| Compound | Symmetry | Method | Photon energy at which the direct absorption coefficient reaches 1 μm⁻¹ [eV] | Computed onset–gap separation (E_onset − E_gap) [eV] | Photon energy at which the direct absorption coefficient reaches 10 μm⁻¹ [eV] | Absorption coefficient at 589 nm from direct transitions [per μm] | Ideal solar cell efficiency for a 0.5 μm thick absorber with direct absorption only [%] |
|---|---|---|---|---|---|---|---|
| Ba2NbO(PO4)2F | P2_1 | r²SCAN shifted to the HSE06 gap | 4.87 | 0.04 | 5.19 | 0.00 | 0.0 |
| K2Ca2PoO6 | C2/m | r²SCAN shifted to the HSE06 gap | 3.65 | 0.44 | 3.84 | 0.00 | 0.8 |
| KCoVCl6 | C2 | r²SCAN+U+rVV10 shifted to the HSE06 gap | 3.19 | 0.24 | 5.56 | 0.00 | 1.5 |
| BaCaGa4O8 | P-31m | r²SCAN shifted to the HSE06 gap | 4.65 | 0.08 | 5.61 | 0.00 | 0.0 |
| CsSrTaO4 | P2_1/m | r²SCAN shifted to the HSE06 gap | 6.02 | 0.43 | 7.00 | 0.00 | 0.0 |
| K2ScHBr6 | P-1 | r²SCAN+rVV10 shifted to the HSE06 gap | 4.52 | 0.03 | 4.60 | 0.00 | 0.0 |
| Mg3ZnO4 | Pmmm | r²SCAN shifted to the HSE06 gap | 5.69 | 0.80 | 6.15 | 0.00 | 0.0 |
| Sr3Fe2WO9 | C2/m | r²SCAN+U shifted to the HSE06 gap | 3.36 | 0.56 | 3.98 | 0.00 | 2.3 |
| CoSO4 | I-4 | r²SCAN+U shifted to the HSE06 gap | 5.34 | 0.10 | 6.15 | 0.00 | 0.0 |
| ZnInTiF6 | C2/c | r²SCAN+U shifted to the HSE06 gap | 4.79 | 1.45 | 5.00 | 0.00 | 0.4 |
| BaMg2(BO3)2 | P-1 | r²SCAN shifted to the HSE06 gap | 6.34 | 0.73 | 7.58 | 0.00 | 0.0 |
| Al(SeO4)F | C2/c | r²SCAN shifted to the HSE06 gap | 6.69 | 0.90 | 6.97 | 0.00 | 0.0 |